CH₃O on the methylcyclopentadienyl-modified Ir(111) slab (initial MeCp surface density 1.9 per nm²), 1.61 nm² cell; rev-vdW-DF2 (remark: this method missed its lab check on clean surfaces; the clean surface's cell may differ in width); change in adsorption energy from the clean surface (positive if weaker) 0.00 eV
HCOO adsorbed on the (211) face of rhodium already covered with 1.7 cyclopentadienyl ligands per square nanometer, 1.78 nm² cell; r²SCAN+rVV10//rev-vdW-DF2 (remark: the same calculation in rev-vdW-DF2 missed its lab check on clean surfaces; the search may have missed a lower arrangement of the layer; the slab's lower magnetic state isn't used; the clean surface's cell may differ in width); change in adsorption energy from the clean surface (positive if weaker) -0.06 eV
SiH₂Cl₂ on Si-terminated NbSi₂(101̄2) with 7.8 preadsorbed CH₃ per nm², 1.53 nm² cell; rev-vdW-DF2 (remark: this method missed its lab check on clean surfaces; the surface itself rearranges; it may split as it lands; an adsorbed state may be short-lived; may include a further rebuilding of the surface; it binds differently on the clean surface); change in adsorption energy from the clean surface (positive if weaker) 0.64 eV
CO2 adsorbed on Si-terminated tetragonal WSi2(112) precovered with 9.6 CO per nm², 1.24 nm² cell; rev-vdW-DF2 (remark: this method missed its lab check on clean surfaces; the surface itself rearranges; the layer rearranges into a lower form than its reference; an adsorbed state may be short-lived; the layer has a lower arrangement that the search missed; the search may have missed a lower arrangement of the layer; may include a further rebuilding of the surface; the layer is metastable; it binds differently on the clean surface); change in adsorption energy from the clean surface (positive if weaker) 1.61 eV